Calculated properties

the (100) ε-Au3In surface (9.4-Å-thick slab) was studied in PBEsol (remark: doubtful: it includes the strain energy of another functional's geometry), where its surface energy σ equals 1.03 J/m2.

The (001) surface of Mg2AgCuAs2 (P-4m2) (19.9 Å film) was studied in PBE, where its surface energy σ equals 0.50 J/m2.

Within PBEsol, the (10-10) zirconium(III) nitride surface (#194) (11.0-Å-thick slab) is found to have a surface energy σ of 2.38 J/m2.

Zn substituting for Al (site 2 of 2) in InGaAl2Sb4 (P1) (1 in 8) was studied in PBE, where its calculated E_LUMO − E_HOMO equals 0.000 eV.

Within optB88-vdW, the (100) Sr2HfZrO6 surface (#87) (11.5-Å-thick slab) is found to have an ionization potential of 5.97 eV.

Within PBE, the (11-20) surface of Ta2CSe (P-6m2) (6.4 Å film) is found to have an average DOS within approximately ±0.2 eV of the Fermi level of 0.505 states/eV per atom.

Within PBE, a sheet of NbSTe (#160) (number of layers: 3) (remark: doubtful) is found to have a WF of 4.99 eV.

A neutral vacant As site (Vac_As) (next to 1 B) in In2BAs3 (#156) (biaxially strained by +3% in the (0001) plane (ordered-cell indices), supercell of 24 atoms) was studied in PBE, where its average DOS within approximately ±0.4 eV of the Fermi level equals 0.210 states/eV per atom.

Within r2SCAN, a (001) film of metallic silver (about 10 Å thick, with titanium in place of the outermost silver) (remark: doubtful) is found to have a WF of 3.89 eV.

NaLiSc2F8 (#10) was studied in PBE, where its VRH shear modulus G equals 17.12 GPa, its Young's modulus E in the Hill approximation equals 47.08 GPa, its highest Γ-point phonon frequency of the simulation cell equals 508.1 cm^-1, its ν (Hill average) equals 0.375, its polycrystalline P-wave velocity equals 5.251 km/s and its polycrystalline shear wave velocity equals 2.349 km/s.

Tl3VSeS3 (#160) was studied in r2SCAN0 (remark: doubtful: it includes the strain energy of another functional's geometry), where its Tl3VSe4–Tl3VS4 mixing energy (I-43m endmembers as reference) equals -1.613 meV atom⁻¹.

A sheet of CuSnO2 (#99) (number of layers: 3) was studied in PBE+D3 (remark: doubtful: the k-mesh, or the interpolation on it, may be too coarse), where its average DOS within approximately ±0.2 eV of the Fermi level equals 0.323 states/eV per atom.